Computed values

Ga2AlVO6 (space group C2/c), T/K = 300 by r²SCAN+U => a-axis lattice thermal conductivity of a single 100 nm grain 8.0 W/mK, intragranular κ_lat along the b axis (grain size 100 nm) 9.9 W/mK, c-axis lattice thermal conductivity of a single 100 nm grain 13 W/mK
Ho3CuGeS7 (space group P63), T/K = 600 by DFT (r2SCAN) => a-axis lattice thermal conductivity of a single 100 nm grain 0.82 W/mK, intragranular κ_lat along the b axis (grain size 100 nm) 0.82 W/mK, c-axis lattice thermal conductivity of a single 100 nm grain 0.91 W/mK
NiScF5 (space group C2/c), T/K = 300 by r²SCAN+U => a-axis lattice thermal conductivity of a single 100 nm grain 4.6 W/mK, intragranular κ_lat along the b axis (grain size 100 nm) 2.5 W/mK, c-axis lattice thermal conductivity of a single 100 nm grain 2.6 W/mK
Ca2CuF6 (space group Cmce), T/K = 300 by DFT (r2SCAN) => a-axis lattice thermal conductivity of a single 100 nm grain 2.5 W/mK, intragranular κ_lat along the b axis (grain size 100 nm) 3.0 W/mK, c-axis lattice thermal conductivity of a single 100 nm grain 3.0 W/mK